First-principles data

PBE run on Co7Pd3 [P3m1], uniaxial strain ε = -0.5% along [1-100] finished: calculated energy gap = 0.00 eV